Formula, Space group, System, Theory, Remark, Franck-Condon photoionization energy for hole release from charge +1 [eV]
monoclinic HfO2, "P21/c, no. 14", "cobalt substituting for hafnium (Co_Hf), total magnetic moment 2 μB for q = +1 and 3 μB for q = 0, metastable configuration at q = 0", DD-r²SCAN, the same atoms are lower as another defect; the spin is unsure; a lower electronic state was found; the host also self-traps holes; such values missed their lab check, 2.21